1. cubic HfCu4Au (space group F-43m), on the lattice of HfNi4Au: DFT (PBEsol) electrical resistivity at 300 K 24 uOhm cm
2. tetragonal ZrTaRu (space group I4mm): DFT (PBEsol) electrical resistivity at 300 K 9 uOhm cm
3. tetragonal LaIrAl6 (space group P4/mmm): r2SCAN meta-GGA electrical resistivity at 300 K 18 uOhm cm
4. TaCu2Al3 (space group P4/mmm), on the lattice of TaCu2Zn3: DFT (PBEsol) electrical resistivity at 300 K 21 uOhm cm
5. tetragonal NiPd4Al5 (space group P4/mmm): DFT (PBEsol) electrical resistivity at 300 K 8 uOhm cm
6. trigonal TiW5 (space group P-3m1): r2SCAN meta-GGA electrical resistivity at 300 K 6 uOhm cm
7. tetragonal Y2Zr2GeSi (space group P4mm): r2SCAN meta-GGA electrical resistivity at 300 K 67 uOhm cm
8. NbMo3 (space group P42/mmc): r2SCAN meta-GGA electrical resistivity at 300 K 35 uOhm cm
9. tetragonal Rh3Al (space group P4/mbm): r2SCAN meta-GGA electrical resistivity at 300 K 18 uOhm cm
10. trigonal Hf4CN3 (space group P-3m1), on the lattice of Nb4CN3: r2SCAN meta-GGA electrical resistivity at 300 K 18 uOhm cm
11. monoclinic NbAl5 (space group Cm): r2SCAN meta-GGA electrical resistivity at 300 K 13 uOhm cm
12. orthorhombic WMoIrRh (space group Pmmm): r2SCAN meta-GGA electrical resistivity at 300 K 8 uOhm cm